Simulation summary

MS1 gives the (11-20) face of hexagonal RhLaP (space group P63/mmc) (slab thickness = 8.2 Å) a work function Φ of 3.41 eV.

r²SCAN+rVV10 gives the (001) face of monoclinic VP4 (space group C2/m) (slab thickness = 14.6 Å) a work function Φ of 5.40 eV.

r²SCAN predicts that the (101) face of tetragonal Ga2PdSc3 (space group P4/mmm) (slab thickness = 6.3 Å) has a work function Φ of 3.92 eV.

HSE06 predicts that the (010) face of orthorhombic Pt5Rh6Ta (space group Cmmm) (slab thickness = 17.4 Å) has a work function Φ of 5.17 eV.

HISS predicts that the (110) face of tetragonal ordered ZrIn0.5Al0.5 (space group P4/mmm) (slab thickness = 8.6 Å) has a work function Φ of 3.88 eV.

r²SCAN predicts that the (110) surface of ScTi2Co3 (space group P4/mmm) (8.4 Å film) (remark: doubtful) has a work function Φ of 4.12 eV.

PBEsol predicts that the (001) surface of Ta5Nb6Pd (space group Immm) (20.6 Å film) has a work function Φ of 4.68 eV.

PBEsol gives the (100) face of orthorhombic AlRuZr (space group Cmcm) (slab thickness = 6.1 Å) a work function Φ of 4.25 eV.

r²SCAN gives the (110) face of tetragonal Pd2ScLa (space group P4/mmm) (slab thickness = 11.9 Å) a work function Φ of 2.89 eV.

PBEsol predicts that the (001) surface of CoNiSi2 (space group P21) (8.8 Å film) has a work function Φ of 4.77 eV.

r²SCAN+SOC predicts that the (10-11) face of hexagonal Cd2Th (space group P6/mmm) (slab thickness = 10.6 Å) has a work function Φ of 3.68 eV.

HSE06 gives the (11-20) face of hexagonal CuNiSrSi (space group P-6m2) (slab thickness = 4.0 Å) a work function Φ of 3.11 eV.